{"compound": "Si2N2O", "system": "PKA on the N sublattice, sinoite structure, c < b < a, PKA bonded to 3 Si, 200-atom supercell, 0 K, recoil away from a neighbor about 3° off their bond axis, 60° from the direction to a bonded neighbor, 14° from the c axis, impact parameter 1.1 Å with the N atom 2.5 Å ahead, single trajectory, PKA energy 15.7 eV", "method": "r²SCAN molecular dynamics", "minimum O–Si pair separation r_min attained in the simulation box [Å]": 1.55, "Si–Si distance of closest approach in the simulation cell [Å]": 2.44}